Simulation summary

## tetragonal Y<sub>2</sub>NiAuC (P4/mmm), 197Au Mössbauer spectroscopy
DFT (r2SCAN) results
ΔE<sub>Q</sub>(Au): -0.68 mm/s
V<sub>zz</sub>(Au): -6.40 ×10²¹ V/m²
asymmetry parameter of the electric field gradient at Au: 0.00

## tetragonal Ba<sub>4</sub>AuZn (P4/mmm), 197Au Mössbauer spectroscopy
r²SCAN+rVV10 results
ΔE<sub>Q</sub>(Au): 0.26 mm/s
V<sub>zz</sub>(Au): 2.41 ×10²¹ V/m²
asymmetry parameter of the electric field gradient at Au: 0.00

## hexagonal AuHf<sub>4</sub>N<sub>2</sub>S (P-6m2), 197Au Mössbauer spectroscopy
DFT (r2SCAN) results
ΔE<sub>Q</sub>(Au): -5.56 mm/s
V<sub>zz</sub>(Au): -52.4 ×10²¹ V/m²
asymmetry parameter of the electric field gradient at Au: 0.00

## monoclinic Y<sub>2</sub>MgIr<sub>2</sub> (C2/c), 193Ir Mössbauer spectroscopy
DFT (r2SCAN) results
ΔE<sub>Q</sub>(Ir): -4.81 mm/s
V<sub>zz</sub>(Ir): -31.0 ×10²¹ V/m²
asymmetry parameter of the electric field gradient at Ir: 0.21